First-principles data

| crystal | space group | case | functional | remark | result |
|---|---|---|---|---|---|
| PbSn2 | Fm-3m | - | GGA-PBEsol | doubtful | Fermi-surface average of v<sub>F</sub> 7.732 10⁵ m/s |
| Au<sub>3</sub>Pd | Pm-3m | at the lattice parameters of Au<sub>3</sub>Cu | LDA | - | Fermi-surface average of v<sub>F</sub> 10.16 10⁵ m/s |
| α-ditantalum carbide | P-3m1 | - | optB88-vdW | doubtful | Fermi-surface average of v<sub>F</sub> 3.992 10⁵ m/s |
| hexagonal close-packed elemental magnesium | - | - | AM05 | doubtful | Fermi-surface average of v<sub>F</sub> 9.126 10⁵ m/s |
| L12 TiPd<sub>3</sub> | Pm-3m | +1.6% [001] uniaxial strain, lateral dimensions fixed | r²SCAN | - | Fermi-surface average of v<sub>F</sub> 2.642 10⁵ m/s; direction-averaged ω<sub>p</sub> 2.650 eV; in-plane Drude plasma frequency 2.634 eV; c-axis Drude plasma frequency 2.680 eV; mean ρ<sub>0</sub> × λ over crystal directions 31.51 10⁻¹⁶ Ω m²; in-plane ρλ product 31.33 10⁻¹⁶ Ω m² |
| Heusler ZrAu<sub>2</sub>In | - | - | MS2 | doubtful | Fermi-surface average of v<sub>F</sub> 7.296 10⁵ m/s |
| L12 Ag<sub>3</sub>Mg | Pm-3m | - | WC | - | Fermi-surface average of v<sub>F</sub> 12.62 10⁵ m/s |
| WC-type vanadium(III) nitride | - | - | RPBE+SOC | - | Fermi-surface average of v<sub>F</sub> 2.349 10⁵ m/s |
| beta-cobalt monoaluminide | - | +1.5% axial strain in the [110] direction | GGA-PBE | doubtful | Fermi-surface average of v<sub>F</sub> 2.793 10⁵ m/s |
| D022 vanadium trialuminide | - | - | GGA-PBE | - | Fermi-surface average of v<sub>F</sub> 2.146 10⁵ m/s |
| CaGe | Cmcm | - | GGA-PBEsol | doubtful | Fermi-surface average of v<sub>F</sub> 3.823 10⁵ m/s; mean ρ<sub>0</sub> × λ over crystal directions 25.16 10⁻¹⁶ Ω m² |
| hexagonal close-packed zinc metal | - | - | PBE+D3 | doubtful | Fermi-surface average of v<sub>F</sub> 14.57 10⁵ m/s |
| alpha-nickel sulphide | P6<sub>3</sub>/mmc | -2.4% axial strain in the [1-100] direction | LDA | doubtful | Fermi-surface average of v<sub>F</sub> 3.518 10⁵ m/s |
| LaZn3 | Pm-3m | - | r²SCAN | doubtful | Fermi-surface average of v<sub>F</sub> 3.482 10⁵ m/s |
| TiRu | Pm-3m | at the lattice parameters of ZrRu | PBE+SOC | doubtful | Fermi-surface average of v<sub>F</sub> 4.921 10⁵ m/s |
| B2 W<sub>0.5</sub>Mo<sub>0.5</sub> | Pm-3m | - | revPBE | doubtful | Fermi-surface average of v<sub>F</sub> 5.648 10⁵ m/s |